We ran HSE06 with r2SCAN's spin-orbit shift on a bilayer with InOBr on top of GeSe and found that its theoretical lower sheet's gap is 1.82 eV and its theoretical upper sheet's gap is 3.65 eV.
When a bilayer with CdCl<sub>2</sub> on top of WSi<sub>2</sub>N<sub>4</sub> is calculated with HSE06 with r2SCAN's spin-orbit shift, the theoretical lower sheet's gap is 2.73 eV and the theoretical upper sheet's gap is 5.39 eV.
We ran HSE06 with r2SCAN's spin-orbit shift on InOCl on MoSTe and found that its theoretical lower sheet's gap is 1.49 eV and its theoretical upper sheet's gap is 4.25 eV.
We ran HSE06 with r2SCAN's spin-orbit shift on a bilayer with MoSeTe on top of MoTe<sub>2</sub> and found that its theoretical lower sheet's gap is 1.37 eV and its theoretical upper sheet's gap is 1.59 eV.
When a bilayer with MgBr<sub>2</sub> on top of MoSi<sub>2</sub>N<sub>4</sub> is calculated with HSE06 with r2SCAN's spin-orbit shift, the theoretical lower sheet's gap is 2.40 eV and the theoretical upper sheet's gap is 5.90 eV.
We ran HSE06 with r2SCAN's spin-orbit shift on a bilayer with HfNCl on top of In2Se3-oct and found that its theoretical lower sheet's gap is 1.50 eV and its theoretical upper sheet's gap is 3.37 eV.
We ran HSE06 with r2SCAN's spin-orbit shift on a bilayer with MgBr<sub>2</sub> on top of MoSTe and found that its theoretical lower sheet's gap is 1.49 eV and its theoretical upper sheet's gap is 5.90 eV.
When a bilayer with BN on top of BiOI is calculated with HSE06 with r2SCAN's spin-orbit shift, the theoretical lower sheet's gap is 2.01 eV and the theoretical upper sheet's gap is 5.65 eV.
When a bilayer with MoSSe on top of In2Se3-oct is calculated with HSE06 with r2SCAN's spin-orbit shift, the theoretical lower sheet's gap is 1.50 eV and the theoretical upper sheet's gap is 1.94 eV.
When a bilayer with Mo<sub>0.75</sub>W<sub>0.25</sub>S<sub>2</sub> on top of HfS<sub>2</sub> is calculated with HSE06 with r2SCAN's spin-orbit shift, the theoretical lower sheet's gap is 2.01 eV and the theoretical upper sheet's gap is 2.06 eV.
We ran HSE06 with r2SCAN's spin-orbit shift on a bilayer with SrFI on top of PtSTe and found that its theoretical lower sheet's gap is 1.23 eV and its theoretical upper sheet's gap is 5.42 eV.
We ran HSE06 with r2SCAN's spin-orbit shift on a bilayer with PtSeTe on top of HfS<sub>2</sub> (remark: unreliable, as it has next to no gap) and found that its theoretical lower sheet's gap is 2.01 eV and its theoretical upper sheet's gap is 1.13 eV.
When WSSe on HfSeS is calculated with HSE06 with r2SCAN's spin-orbit shift, the theoretical lower sheet's gap is 1.41 eV and the theoretical upper sheet's gap is 1.90 eV.
We ran HSE06 with r2SCAN's spin-orbit shift on a bilayer with MoS<sub>2</sub> on top of InSe and found that its theoretical lower sheet's gap is 2.39 eV and its theoretical upper sheet's gap is 2.07 eV.
We ran HSE06 with r2SCAN's spin-orbit shift on a bilayer with PtS<sub>2</sub> on top of WTe<sub>2</sub> and found that its theoretical lower sheet's gap is 1.14 eV and its theoretical upper sheet's gap is 2.62 eV.